Calculated properties

[r2SCAN+rVV10 shifted to the HSE06 gap] orthorhombic LuSAt in Pmmn: onset of direct absorption at 1 per μm = 3.30 eV, calculated onset above band gap = 0.32 eV, onset of direct absorption at 10 per μm = 3.61 eV, direct absorption at 589 nm = 0.00 per μm, efficiency of an ideal solar cell 0.5 μm thick by direct absorption = 2.4 %
[r2SCAN+U shifted to the HSE06 gap] monoclinic VK₂CsF₆ in P2₁/c: onset of direct absorption at 1 per μm = 7.28 eV, calculated onset above band gap = 3.57 eV, onset of direct absorption at 10 per μm = 7.62 eV, direct absorption at 589 nm = 0.00 per μm, efficiency of an ideal solar cell 0.5 μm thick by direct absorption = 0.0 %